DFT results

With r2SCAN+rVV10 with HSE06 band edges, we obtain for a film of orthorhombic Sr$_{2}$Ge(001) on M'-GdTaO$_{4}$(001) (remark: 4f levels left out) a valence-band edge of the film above that of the substrate of 5.09 eV and a conduction-band edge of the film above that of the substrate of 0.27 eV.
With HSE06, we obtain for Si(001)/NiSi(001) heterointerface with Al atoms occupying Si sites (sheet concentration of 1.12×10¹⁴ atoms/cm²) (remark: the contact is strongly strained; this method puts another site lower; an idealized interface; the same calculation in r2SCAN failed its lab check) an interface segregation energy E$_{seg}$ with respect to bulk Si of -1.69 eV, an impurity segregation energy (interface minus bulk NiSi) of -0.13 eV and a site energy inside NiSi with respect to that inside Si of -1.56 eV.